| Crystal | Space group | System | Functional | Remark | Result |
|---|---|---|---|---|---|
| YSc2N3(010) slab | No. 71 | film thickness 4.7 Å | revPBE | doubtful: it includes the strain energy of another functional's geometry | surface energy 0.95 J/m² |
| PtNiGeSi(100) slab | No. 4 | film thickness 14.6 Å | DFT (PBE) | - | work function 4.66 eV |